DFT results

- Ge1 Hf1 O4(010) surface in P21212, no. 18, 10.0 Å thick layer: sX-LDA calculated minimum vertical band gap 4.511 eV
- BaSn2O3 in C2/c, As substituting for O (site 2 of 2), 1 in 18: HISS calculated widest gap in the density of states around E_F 0.758 eV, calculated HOMO-LUMO gap 0.537 eV, M_tot per cell 1 μ_B, largest local spin magnetic moment μ_spin 0.258 μ_B
- S1 Sc1 Se1 in C2/m, no. 12: DFT (PBEsol) calculated HOMO-LUMO gap 0.000 eV
- CoNi5 in P4/mmm: DFT (PBEsol) mean atomic volume 10 Å3/atom
- Nb-Ru-Ni-Al compound NbRu3Ni2Al4 in Amm2, no. 38: DFT (PBEsol) (remark: without LO-TO splitting) highest optical phonon frequency at Γ 396 cm-1
- Au2 Sb1 Te1(11-20) surface in R-3m, no. 166, 4.0 Å thick layer: DFT (PBEsol) (remark: doubtful) DOS within ~0.2 eV of E_F 0.460 states/eV per atom
- manganese ruthenium cobalt arsenide Mn3Ru2CoAs3 in Amm2, no. 38: MACE-MPA-0 (machine-learned potential) lowest q = 0 optical phonon frequency ν_opt (minus sign if imaginary) 93.99 cm-1
- Ti-Pd-Sn compound Ti2Pd2Sn in R-3m, no. 166, (0001)-oriented surface, 14.2 Å thick layer: r2SCAN+D3(BJ)-ATM net magnetization 0.3 μB/atom
- MnFe2MgN in P4/mmm: DFT (LDA) calculated electronic band gap 0.0 eV
- Cd6SSe4Te in C2, (100) surface, 12.9 Å film: PET-MAD-S 1.6 (machine-learned potential) surface energy 0.4 J m⁻²
- Ba-Sr-Zn compound Ba2Sr2Zn, (001)-oriented slab, ca. 13 Å thick, in the ordered crystal's own setting, outermost Sr sites occupied by Eu: hybrid DFT (HSE06) net magnetization 3.1 μB/atom
- In3Ga3AsP5 in Pm: DFT (PBEsol) B_0 66 GPa
- Au6Cu5In in P2/m, (001) surface, 19.9 Å film: hybrid DFT (HSE06) DOS within ~0.2 eV of E_F 0.241 states/eV per atom
- Mg-Zn-Ga compound MgZnGa in P-6m2, no. 187, In on the Zn site, 1 out of 12: DFT (PBEsol) DOS within ~0.4 eV of E_F 0.282 states/eV per atom
- Au1 O2 Rb5 Te1 in P4/mmm, no. 123: PBEsol+D3(BJ) mean atomic volume 31 Å3/atom
- Ge1 Te1, (100)-oriented slab, approximately 12 Å thick, with Pb on the outermost Ge sites: DFT (PBEsol) calculated minimum vertical band gap 0.487 eV
- hafnium zirconium carbide Hf3ZrC4 in P4/mmm, no. 123, Nb on the Hf site (site 1 of 2), 1 out of 12: DFT (r2SCAN) DOS within ~0.4 eV of E_F 0.138 states/eV per atom
- barium titanium molybdenum oxide Ba2TiMoO6 in Fm-3m, no. 225, neutral Ti vacancy defect, supercell of 40 atoms: hybrid DFT (HSE06) (remark: doubtful) DOS within ~0.4 eV of E_F 0.145 states/eV per atom
- radium thallium tantalum oxide Ra2TlTaO6 in Fm-3m, no. 225, (110)-oriented surface, 9.0 Å thick layer: HSE12s conduction band minimum below the vacuum level 4.6 eV
- manganese titanium fluoride MnTiF6 in Fm-3m, no. 225: DFT (PBEsol) B_0 81 GPa
- Nb2 S5 Te3 W2 in Cm, no. 8, Br on the S site (site 2 of 5), 1 out of 10: rVV10 (remark: doubtful: the cells may differ in a second way, such as a distortion that only some of them made, so their differences needn't come from the stated change) DOS within ~0.4 eV of E_F 0.400 states/eV per atom
- Cd4ZnTe5 in I-4, (100) surface, 15.2 Å film: hybrid DFT (HSE06) ionization potential 5.6 eV
- lanthanum chromium aluminum sulfide La3CrAlS7 in P63, no. 173, neutral O interstitial defect, supercell of 24 atoms: LC-ωPBE calculated HOMO-LUMO gap 6.809 eV, M_tot per cell 8 μ_B, largest local spin magnetic moment μ_spin 3.579 μ_B
- potassium osmium fluoride KOsF6 in R-3, no. 148, (11-20)-oriented surface, 3.8 Å thick layer: hybrid DFT (HSE06) net magnetization 0.4 μB/atom